PBEsol run on Ba3Ga2O6 in I4/mmm finished: elastic constant C13 = 60.60 GPa, elastic constant C33 = 182.4 GPa, elastic constant C44 = 45.11 GPa, Poisson's ratio (Voigt–Reuss–Hill average) = 0.304, longitudinal sound speed in the polycrystalline material = 5.164 km s⁻¹, isotropic aggregate VS = 2.739 km s⁻¹
PBEsol run on BeNaP in P-6m2 finished: elastic constant C13 = 5.71 GPa, elastic constant C33 = 74.76 GPa, elastic constant C44 = 13.94 GPa, Poisson's ratio (Voigt–Reuss–Hill average) = 0.230